Computed values

We ran PBEsol on In3PAs2 (Imm2) and found that its E_f is -0.20 eV atom⁻¹.
When orthorhombic Hf1 N4 Zr3 (Cmmm, No. 65) is calculated with PBEsol, the E_f is -1.98 eV atom⁻¹.
When an isolated sheet of Bi1 Ge1 S4 Sb1 is calculated with PET-OMAD-S (machine-learned potential) (remark: doubtful: it includes the strain energy of another functional's geometry), the E_f is -0.26 eV atom⁻¹.
We ran MACE-MPA-0 (machine-learned potential) on trigonal Mo1 N4 Nb2 Ti1 (P-3m1, No. 164) (2 + 2 superlattice) and found that its E_f is -0.97 eV atom⁻¹.